Computed values

formula & functional & remark & result \\
\hline
Mg(0001) on Ti2N(110) (anti-rutile structure) & r2SCAN+rVV10 & - & interfacial work of separation 2.20 J m-2; work of adhesion W_ad (at most 2γ_metal) 1.33 J m-2; contact angle (CA) 0 deg; interface spacing 1.83 angstrom \\
molybdenum diselenide (0001)/Ge4As2Te7(0001) interface & r2SCAN+rVV10 & - & interfacial work of separation 0.29 J m-2; minimum atom–atom distance between film and substrate 3.62 angstrom; interface dipole (ID) 0.05 eV \\
Cmcm TiSi2(021) on I4/mmm Dy2O2Te(103) & r2SCAN+rVV10 & this method failed a lab check: work of separation & interfacial work of separation 0.97 J m-2 \\
ruthenium(0001)/cubic gallium nitride (110) interface & r2SCAN+rVV10 & this method failed a lab check: work of separation & interfacial work of separation 2.43 J m-2 \\
YAg(110)/zinc selenide (110) interface & r2SCAN+rVV10 & this method failed a lab check: work of separation & interfacial work of separation 1.65 J m-2 \\
indium monoselenide (0001) [P-6m2]/RbTmS2(0001) interface & r2SCAN+rVV10 & - & interfacial work of separation 0.24 J m-2; minimum atom–atom distance between film and substrate 3.72 angstrom; interface dipole (ID) 2.43 eV \\
Ba2ZnN2(110)/indium niobate (010) interface & r2SCAN+rVV10 & - & interfacial work of separation 1.46 J m-2; minimum atom–atom distance between film and substrate 2.25 angstrom; interface dipole (ID) -2.27 eV \\
PdCoO2(01-15)/Ag2BaSnSe4(010) interface & r2SCAN+rVV10 & this method failed a lab check: work of separation & interfacial work of separation 1.22 J m-2 \\
YRh2(110)/lanthanum gallate (001) interface & r2SCAN+rVV10 & this method failed a lab check: work of separation & interfacial work of separation 2.88 J m-2 \\
I4/mmm Ba2SnO4(001) on F-43m InAs(110) & r2SCAN+rVV10 & - & interfacial work of separation 0.51 J m-2; minimum atom–atom distance between film and substrate 2.17 angstrom; interface dipole (ID) -2.40 eV \\
RbErS2(10-14)/rhombohedral barium titanate (11-20) interface & r2SCAN+rVV10 & - & interfacial work of separation 0.97 J m-2; minimum atom–atom distance between film and substrate 2.17 angstrom; interface dipole (ID) 0.04 eV \\
ScAlN2(010) [wurtzite (10-10)]/Ca4As2O(001) interface & r2SCAN+rVV10 & - & interfacial work of separation 1.23 J m-2; minimum atom–atom distance between film and substrate 2.48 angstrom; interface dipole (ID) -1.21 eV \\
cubic tantalum nitride (100)/niobium(100) interface & r2SCAN+rVV10 & - & interfacial work of separation 3.00 J m-2; minimum atom–atom distance between film and substrate 2.23 angstrom; work function of TaN minus that of Nb -0.52 eV \\
rhombohedral copper aluminum oxide (01-12)/copper aluminum ditelluride (110) interface & r2SCAN+rVV10 & - & interfacial work of separation 0.76 J m-2; minimum atom–atom distance between film and substrate 1.85 angstrom; interface dipole (ID) -1.07 eV \\
monoclinic bismuth vanadate (010)/GST(0001) interface & r2SCAN+rVV10 & - & interfacial work of separation 0.33 J m-2; minimum atom–atom distance between film and substrate 3.11 angstrom; interface dipole (ID) 0.48 eV \\
ZrMo2(111)/tantalum hemicarbide (0001) interface & r2SCAN+rVV10 & - & interfacial work of separation 6.31 J m-2; minimum atom–atom distance between film and substrate 2.80 angstrom; work function of ZrMo2 minus that of Ta2C -0.33 eV \\